tetragonal Al<sub>2</sub>RhIrFe<sub>2</sub>Ti<sub>2</sub> (P-4m2), neutral Ti<sub>Rh</sub> center, 32-atom simulation cell by MS1 -> total spin magnetic moment of the cell 1 Bohr magnetons, maximum local spin moment 0.695 Bohr magnetons
cubic perovskite barium zirconate, Cr<sub>Zr</sub> center, 12.5% Cr doping by mTASK -> total spin magnetic moment of the cell 2.012 Bohr magnetons, maximum local spin moment 2.504 Bohr magnetons
monoclinic FeSeS (P2<sub>1</sub>/c), Sb<sub>S</sub> center, 1-in-8 replacement by r2SCAN -> total spin magnetic moment of the cell 1 Bohr magnetons, maximum local spin moment 0.548 Bohr magnetons
tetragonal TaSmNaKO<sub>5</sub> (P4/nmm), Ag<sub>Na</sub> center, 1-in-4 replacement by TASK -> total spin magnetic moment of the cell 20 Bohr magnetons, maximum local spin moment 4.897 Bohr magnetons
thortveitite-type manganese pyrophosphate, Bi<sub>Mn</sub> center, 1-in-8 replacement by r2SCAN (remark: not the ground state) -> total spin magnetic moment of the cell 36 Bohr magnetons, maximum local spin moment 4.468 Bohr magnetons
rhombohedral MgB<sub>2</sub>GeO<sub>6</sub> (R-3), neutral Vac<sub>B</sub> center, 40-atom simulation cell by mBEEF -> total spin magnetic moment of the cell 3 Bohr magnetons, maximum local spin moment 0.755 Bohr magnetons
X1-LSO, Zn<sub>Si</sub> center, 1-in-4 replacement by r²SCAN+rVV10 -> total spin magnetic moment of the cell 2 Bohr magnetons, maximum local spin moment 0.532 Bohr magnetons
Cd6SSeTe4 (P3m1), neutral cadmium vacancy (site 6 of 6), 36 atoms/cell by LDA (remark: doubtful) -> total spin magnetic moment of the cell 0.000 Bohr magnetons
L12 FePd3 (Pm-3m), Si substituting for Pd, 1 in 24 by PBEsol (remark: doubtful) -> total spin magnetic moment of the cell 32.91 Bohr magnetons
monoclinic Al<sub>2</sub>FeLiO<sub>6</sub> (C2/m), Ru<sub>Fe</sub> center, 1-in-5 replacement by r2SCAN (remark: not the ground state) -> total spin magnetic moment of the cell 15 Bohr magnetons, maximum local spin moment 2.570 Bohr magnetons
orthorhombic CrSc<sub>2</sub>SbO<sub>8</sub> (Cmmm), neutral Sb<sub>Sc</sub> center, 24-atom simulation cell by r2SCAN -> total spin magnetic moment of the cell 4 Bohr magnetons, maximum local spin moment 1.832 Bohr magnetons
scandium aluminate perovskite, C<sub>O</sub> center (site 1 of 2), 4.17% C doping by r²SCAN+D3(BJ)-ATM -> total spin magnetic moment of the cell 2 Bohr magnetons, maximum local spin moment 1.044 Bohr magnetons
tetragonal NiPt<sub>2</sub>Fe (P4/mmm), Cd<sub>Ni</sub> center, 1-in-8 replacement by PBEsol (remark: doubtful) -> total spin magnetic moment of the cell 36.4 Bohr magnetons
PbBaI, neutral Vac<sub>I</sub> center in a sheet, 24-atom simulation cell by HSE06 (remark: doubtful) -> total spin magnetic moment of the cell 1 Bohr magnetons
PbGe2Br6 (R-3m), neutral Li interstitial, 36-atom cell by rVV10 (remark: doubtful) -> total spin magnetic moment of the cell 0.208 Bohr magnetons, maximum local spin moment 0.030 Bohr magnetons
cubic Cs<sub>3</sub>SO<sub>4</sub>F (P-43m), neutral H<sub>i</sub> center, 36-atom simulation cell by r²SCAN+rVV10 -> total spin magnetic moment of the cell 1 Bohr magnetons
trigonal Zn<sub>3</sub>HgCd<sub>2</sub>S<sub>6</sub> (P3m1), As<sub>S</sub> center (next to 1 Hg and 3 Zn), 1-in-18 replacement by HSE06 (remark: doubtful: a missing or small moment may come from starting with too little spin, or none) -> total spin magnetic moment of the cell 0.000 Bohr magnetons, maximum local spin moment 0.000 Bohr magnetons
cubic Mg<sub>6</sub>SiO<sub>8</sub> (Fm-3m), neutral Vac<sub>Mg</sub> center, 60-atom simulation cell by r2SCAN -> total spin magnetic moment of the cell 2 Bohr magnetons, maximum local spin moment 0.242 Bohr magnetons
3R delafossite CuYO<sub>2</sub>, Mn<sub>Cu</sub> center, 1-in-7 replacement by WC -> total spin magnetic moment of the cell 4 Bohr magnetons, maximum local spin moment 3.960 Bohr magnetons
rhombohedral ordered In<sub>0.5</sub>Al<sub>0.5</sub>As<sub>0.5</sub>Sb<sub>0.5</sub> (R3m), Cd<sub>In</sub> center (next to 1 As and 3 Sb), 1-in-8 replacement by HSE06 (remark: doubtful) -> total spin magnetic moment of the cell 0.000 Bohr magnetons, maximum local spin moment 0.000 Bohr magnetons
fluorite americium dioxide, P<sub>O</sub> center, 1-in-16 replacement by MS-PBEl -> total spin magnetic moment of the cell 39 Bohr magnetons, maximum local spin moment 5.346 Bohr magnetons
monoclinic ZrPbK<sub>2</sub>Se<sub>4</sub> (P2/m), Cl<sub>Se</sub> center (6-fold site), 1-in-16 replacement by r²SCAN+rVV10 -> total spin magnetic moment of the cell 1 Bohr magnetons, maximum local spin moment 0.273 Bohr magnetons
monoclinic InNa<sub>5</sub>S<sub>4</sub> (P2<sub>1</sub>/m), Sn<sub>In</sub> center, 1-in-4 replacement by LDA (remark: doubtful: the moment doesn't fit the electron count, so bands are partly filled on this k-mesh) -> total spin magnetic moment of the cell 0.744 Bohr magnetons, maximum local spin moment 0.144 Bohr magnetons
monoclinic Ti<sub>5</sub>Li<sub>4</sub>O<sub>12</sub> (C2/c), Ga<sub>Ti</sub> center (site 1 of 3), 1-in-10 replacement by PBEsol+SOC -> total spin magnetic moment of the cell 1.004 Bohr magnetons, maximum local spin moment 0.571 Bohr magnetons, largest magnitude of the atomic orbital moment μ<sub>L</sub> 0.009 Bohr magnetons
monoclinic Au<sub>2</sub>ZnF<sub>8</sub> (P2<sub>1</sub>/c), Ag<sub>Zn</sub> center, 1-in-4 replacement by r²SCAN+D4 -> total spin magnetic moment of the cell 1 Bohr magnetons, maximum local spin moment 0.559 Bohr magnetons
In4GaAlP6 (P3m1), neutral phosphorus vacancy (site 2 of 6), 48 atoms/cell by r2SCAN (remark: doubtful: the moment doesn't fit the electron count, so bands are partly filled on this k-mesh) -> total spin magnetic moment of the cell 0.556 Bohr magnetons, maximum local spin moment 0.039 Bohr magnetons
tetragonal RbCl<sub>2</sub>F (P4/mmm), neutral Vac<sub>Cl</sub> center, 32-atom simulation cell by PBEsol -> total spin magnetic moment of the cell 1 Bohr magnetons
wolframite-type magnesium tungstate (P2/c), La<sub>W</sub> center, 1-in-8 replacement by PBEsol -> total spin magnetic moment of the cell 3 Bohr magnetons, maximum local spin moment 0.603 Bohr magnetons
VMgI<sub>4</sub>, neutral Va<sub>I</sub> center (next to 2 Mg and 1 V) in a sheet, 36-atom simulation cell by r2SCAN -> total spin magnetic moment of the cell 19 Bohr magnetons, maximum local spin moment 3.115 Bohr magnetons
monoclinic Be<sub>2</sub>CsI<sub>5</sub> (C2), neutral Vac<sub>I</sub> center (site 2 of 3), 32-atom simulation cell by PBEsol -> total spin magnetic moment of the cell 1 Bohr magnetons
monoclinic NiC<sub>2</sub>N<sub>2</sub>S<sub>2</sub> (C2/m), neutral Vac<sub>N</sub> center, 42-atom simulation cell by rVV10 -> total spin magnetic moment of the cell 9 Bohr magnetons, maximum local spin moment 1.332 Bohr magnetons
monoclinic yttrium niobate, Cd<sub>Y</sub> center, 1-in-4 replacement by PBEsol -> total spin magnetic moment of the cell 0.914 Bohr magnetons, maximum local spin moment 0.073 Bohr magnetons